{"compound": "Li3Pb2Br7", "space_group": "Cmc21", "method": "r2SCAN+rVV10", "principal component of the electric field gradient at the lead site [×10²¹ V/m²]": -5.54, "(Vxx − Vyy)/Vzz at the Pb site": 0.91}
{"compound": "Fe4NiZnO8", "space_group": "R3m", "method": "r2SCAN+U", "principal component of the electric field gradient at the zinc site [×10²¹ V/m²]": 0.85, "(Vxx − Vyy)/Vzz at the Zn site": 0.00, "magnitude of e²qQ/h at the Zn site [MHz]": 2.50, "highest nuclear quadrupole resonance frequency of zinc [MHz]": 0.751, "principal component of the electric field gradient at the nickel site [×10²¹ V/m²]": 1.10, "(Vxx − Vyy)/Vzz at the Ni site": 0.00}